Simulation summary

With rev-vdW-DF2, we obtain for the reaction Ru(C2H5)Cp(CO)2* → RuCp(CO)2* + C2H5* on Ru(0001) precovered with 1.9 (Cp) per nm² (1.59 nm² cell) (remark: this method missed its lab check on clean surfaces' barriers) a reaction barrier measured from the adsorbed reactant of 0.70 eV, a TS energy vs. gas-phase reactant of -2.10 eV and a transition-state energy relative to that on the clean surface, both referenced to the gas phase of 0.27 eV. Calculations on the decomposition of surface-bound MoOCl4 to surface-bound MoOCl3 and Cl on Mo(110) with 14.3 coadsorbed Zn atoms per nm² (1.12 nm² cell) with RPBE//rev-vdW-DF2 (remark: DFT didn't follow the whole path) yield a reaction barrier measured from the adsorbed reactant of 0.52 eV and a TS energy vs. gas-phase reactant of -0.49 eV.